Simulation summary

| formula | case | method | remark | result |
|---|---|---|---|---|
| low-cristobalite SiO2(101) (single-silanol coverage: 4.9 nm⁻²) | band of the bend of OH bonded to Hf and Si (one mode per cell) at the reacting site before the step O-Hf(OMe)3* + H2O → O-Hf(OH)(OMe)2* + MeOH (earlier: Hf(OMe)4 monomer binds at O-H and loses OMe as MeOH), 1.6 nm² surface cell | rev-vdW-DF2 | not checked against measurements | infrared intensity I_⊥ (per cell, field perpendicular to the surface plane) 46 km/mol |
| 2×1-reconstructed (100) face of silicon with one hydrogen atom chemisorbed on every dimer atom | band of the bend of SiH bonded to three Si (4 modes per cell) at the reacting site before the step Si-H* + HfBr4 → Si-HfBr3* + HBr, 1.2 nm² surface cell | r2SCAN+rVV10 | not checked against measurements | infrared intensity I_⊥ (per cell, field perpendicular to the surface plane) 0.5 km/mol |
| NH2/NH-terminated β-Si3N4(0001) (6.0 NH2 nm⁻², 6.0 NH nm⁻²) | band of the twist of NH2 bonded to Hf and Si (mixed with the rock of NH2 bonded to Hf and Si; one mode per cell) at the reacting site after the step N-Hf(NH2)(NEtMe)2* + NH3 → N-Hf(NH2)2(NEtMe)* + HNEtMe (earlier: Hf(NEtMe)4 binds at N-H and loses NEtMe as HNEtMe, then NH3 replaces the grafted group's NEtMe with NH2, releasing HNEtMe), 1.5 nm² surface cell | PBEsol | not checked against measurements; the product may have lower forms; rough, from few k-points | infrared band strength per cell, summed over the two in-plane axes 220 km/mol |
| a-InGaZnO4 surface at a coverage of 6.9 OH/nm² | band of the bend of OH bonded to Ga and Hf (the lower in wavenumber of 2 such; one mode per cell) at the reacting site after the step O-H* + HfCl4 → O-HfCl3* + HCl, 1.2 nm² surface cell | rev-vdW-DF2 | not checked against measurements; one small patch, and a learned potential made the glass; the product may have lower forms | infrared intensity I_⊥ (per cell, field perpendicular to the surface plane) 4.5 km/mol |
| bare Ir(111) surface | band of the scissor of CH2 bonded to C and Zn (one mode per cell) at the reacting site after the step ZnEt2 → ZnEt* + Et*, 1.0 nm² surface cell | r2SCAN+rVV10 | not checked against measurements; noisy force constants; the product may have lower forms | infrared intensity I_⊥ (per cell, field perpendicular to the surface plane) 0.5 km/mol |
| bare Ru(0001) surface | band of the umbrella of CH3 bonded to Al (one mode per cell) at the reacting site after the step AlMe2(OiPr) → AlMe(OiPr)* + Me*, 1.0 nm² surface cell | PBEsol | not checked against measurements; the product may have lower forms | infrared intensity I_⊥ (per cell, field perpendicular to the surface plane) 6.0 km/mol |
| hydroxylated bixbyite Y2O3(111), with 3.1 bridging OH per nm² | band of the O-H stretch of OH bonded to three Y (one mode per cell) at the reacting site after the step O-H* + MoO2Cl2 → O-MoO2Cl* + HCl, 1.9 nm² cell | PBEsol | not checked against measurements; the product may have lower forms; rough, from few k-points | infrared band strength per cell, summed over the two in-plane axes 16 km/mol |
| hydroxylated monoclinic ZrO2(-111) slab carrying 4.5 bridging OH groups per square nanometer | band of the symmetric Mo-O stretch of O bonded to Mo and Zr (one mode per cell) at the reacting site after the step O-H* + MoO2Cl2 → O-MoO2Cl* + HCl, 1.3 nm² surface cell | rev-vdW-DF2 | not checked against measurements; the product may have lower forms | infrared intensity I_⊥ (per cell, field perpendicular to the surface plane) 48 km/mol |
| HfO2(-111) (monoclinic, hydroxylated, terminal OH 2.3/nm², bridging OH 2.3/nm²) | band of the Hf-O stretch of OH bonded to Hf (one mode per cell) at the reacting site after the step O-H* + O-Hf(OH)3* → (O)2Hf(OH)2* + H2O (earlier: HfCl4 binds at O-H and loses Cl as HCl, then H2O replaces the grafted group's Cl with OH, releasing HCl (three times)), 1.3 nm² surface cell | rev-vdW-DF2 | not checked against measurements; the product may have lower forms | infrared intensity I_⊥ (per cell, field perpendicular to the surface plane) 110 km/mol |